DFT results

| Crystal | Symmetry | Theory | Result |
|---|---|---|---|
| Y2Au3Zn4Al | P-4m2 | r²SCAN | reflectivity (450 nm) 44 %; reflectivity (550 nm) 57 %; reflectivity (633 nm) 68 %; reflectivity (650 nm) 71 % |
| Ca3AlP3 | P-1 | r2SCAN+rVV10 | effective mass of holes at 4° to the ac-plane normal 0.34 m0; valence-band hole effective mass at an angle of 9° to c 1.9 m0; effective hole mass along a direction tilted 9° from the normal to the b–c plane 6.5 m0 |
| Cr2IrB2 | Cmcm | r²SCAN | N(EF) 0.38 per eV per atom |
| ScPd2Au6 | C2/m | r²SCAN | volume 17.1 Å^3/atom |
| Pa2O4S | R-3m | r²SCAN | average Bader volume of Pa 15.3 Å^3; average Bader volume of O 10.3 Å^3; average Bader volume of S 24.2 Å^3 |
| WMo3Se4S4 | P3m1 | r2SCAN+rVV10 | formation energy from the elements -0.83 eV atom⁻¹ |
| Tl2Cd3Br8 | C2/m | r2SCAN+rVV10 | thallium 6s occupation number per atom 2.0; occupied Tl 6s band center relative to the valence band maximum -3.34 eV; thallium 6p occupation number per atom 0.8; cadmium 4d occupation number per atom 10; occupied Cd 4d band center relative to the valence band maximum -7.43 eV; bromine 4p occupation number per atom 5.6 |
| NiZn2 | P4/mmm | r²SCAN | nickel 3d occupation number per atom 9.1; mean energy of the filled nickel 3d states measured from the Fermi level -2.03 eV; zinc 3d occupation number per atom 10; mean energy of the filled zinc 3d states measured from the Fermi level -7.28 eV |
| Y7RuBr12 | R-3 | r2SCAN+rVV10 | principal component of the electric field gradient at the ruthenium site -2.13 ×10²¹ V/m²; η of the EFG at Ru 0.00; magnitude of CQ(Ru) 23.7 MHz; max. NQR freq. (Ru) 7.11 MHz |
| Ag2CdGeCl6 | R3 | r2SCAN+rVV10 | effective mass of conduction electrons within the a–b plane 1.1 m0; electron effective mass along c 0.69 m0 |
| Co3Rh | Pm-3m | r²SCAN | lightness in the CIE L*a*b* color space 85; colour parameter a* -2; b* (CIELAB color) 2; chroma C* 3 |
| BaPd(SeO3)2 | C2/c | r2SCAN shifted to the HSE06 gap | refractive index at 589 nm for light polarized at 28° to a 1.77; principal index of refraction at λ = 589 nm with vibration direction 29° from c 1.98; index of refraction for b-polarized light (589 nm) 2.01 |
| SrBeTh2N4 | Cmcm | r²SCAN | magnitude of CQ(Be) 1.42 MHz; max. NQR freq. (Be) 0.717 MHz; principal component of the electric field gradient at the thorium site 22.0 ×10²¹ V/m²; η of the EFG at Th 0.09; magnitude of CQ(Th) 1653 MHz; max. NQR freq. (Th) 495 MHz |
| Y4InS2 | Cmcm | r2SCAN+rVV10 | Re(ε) at 633 nm 2.3; imaginary permittivity ε″ at 633 nm 13 |
| SrPtSn2Ge | I4mm | r²SCAN | calculated energy gap 0.00 eV |
| CsMoO2F3 | Imma | HSE | calculated energy gap 5.15 eV |